Computed values

1. MnSi2 in I4/mmm: DFT (LDA) net spin moment 0.29 μ_B/atom
2. (11-20)-oriented CuNi2Co surface in R-3m, 7.4 Å film: r²SCAN+rVV10 net spin moment 0.84 μ_B/atom
3. (1 0 0)-oriented TaHfVO6 surface in P42nm, 9.5 Å film: DFT-r2SCAN net spin moment 0.22 μ_B/atom
4. Co4Pt3Ni in Immm, (010) surface, 7.5 Å film: DFT-PBEsol net spin moment 1.18 μ_B/atom
5. (11-20)-oriented Mn3N surface in P-6m2, 6.4 Å film: DFT-r2SCAN (remark: doubtful) net spin moment 1.89 μ_B/atom
6. (1 1 0)-oriented NiCo4Ru surface in Amm2, 5.3 Å film: DFT-r2SCAN net spin moment 1.71 μ_B/atom
7. CoPt8 in I4/mmm, (110) surface, 11.7 Å film: DFT-r2SCAN net spin moment 0.42 μ_B/atom
8. CoAg in P3m1: HSE12 net spin moment 1.05 μ_B/atom
9. CoErSi2 in Cmcm: vdW-DF2 net spin moment 0.66 μ_B/atom
10. CuPdBr6 in C2/m: r²SCAN+rVV10 net spin moment 0.12 μ_B/atom
11. (1 1 0)-oriented TiNaCs2Br6 surface in Fm-3m, 15.4 Å film: DFT (LDA) net spin moment 0.10 μ_B/atom
12. (10-10)-oriented Mn6Ge2P surface in P-62m, 10.9 Å film: DFT-PBEsol net spin moment 1.32 μ_B/atom
13. MnRuIrGe in F-43m, (110) surface, 8.5 Å film: DFT-r2SCAN net spin moment 0.89 μ_B/atom
14. (0 0 1)-oriented NiPt8 surface in I4/mmm, 7.7 Å film: optB88-vdW net spin moment 0.21 μ_B/atom
15. (11-20)-oriented Al4CoRhRu2 surface in R3m, 4.2 Å film: DFT-PBEsol net spin moment 0.27 μ_B/atom
16. CoPt4Cu5 in P-1: r²SCAN+rVV10 net spin moment 0.28 μ_B/atom